{"compound": "GaNbO4", "space_group": "P2/c", "system": "(001) surface, 12.4 Å film", "method": "LDA", "IP [eV]": 7.2}
{"compound": "RbKMnF6(110) slab", "space_group": "F-43m", "system": "8.8 Å thick", "method": "r2SCAN", "IP [eV]": 8.1}
{"compound": "titanium dibromide", "space_group": "C2/m", "system": "sheet, 1-layer", "method": "rVV10", "IP [eV]": 4.6}
{"compound": "CsTlCu2Cl4(010) slab", "space_group": "I222", "system": "11.9 Å thick", "method": "vdW-DF2", "IP [eV]": 6.2}
{"compound": "SrCuBi(11-20) slab", "space_group": "P63/mmc", "system": "9.2 Å thick", "method": "PBEsol", "IP [eV]": 3.7}
{"compound": "ordered Cd0.6Zn0.4S0.6Se0.4(100) slab", "space_group": "Imm2", "system": "4.0 Å thick", "method": "LDA", "IP [eV]": 5.8}
{"compound": "SnGeBi2Se5(010) slab", "space_group": "Cm", "system": "11.6 Å thick", "method": "r2SCAN", "IP [eV]": 4.8}
{"compound": "ordered In0.25Al0.75As0.75Sb0.25(11-20) slab", "space_group": "P3m1", "system": "8.3 Å thick", "method": "HSE06", "IP [eV]": 5.5}